DFT results

r2SCAN gives La incorporated on the Ba sublattice (La<sub>Ba</sub>) in Ba<sub>2</sub>TiRuO<sub>6</sub> in I4/mmm, no. 139 (1/6 substitution) a substitution energy of -1.86 eV.
SCAN+rVV10 predicts that Zn incorporated on the Si sublattice (Zn<sub>Si</sub>) in silica in P6<sub>3</sub>22, no. 182 (1/12 substitution) has a calculated widest gap near the Fermi level of 4.992 eV and a calculated gap between filled and empty levels of 0.426 eV. Experimentally, undoped SiO2 (amorphous) has a band gap of 9.3 eV (photoconductivity).
v2-sregTM predicts that Sb substituting for Se in BeCu2GeSe4 in I-42m (1 in 16) has a density of states within about 0.4 eV of the Fermi level of 0.201 states/eV per atom.
PBEsol predicts that SrLa2Ag in P4mm has a density of states within about 0.4 eV of the Fermi level of 1.165 states/eV per atom.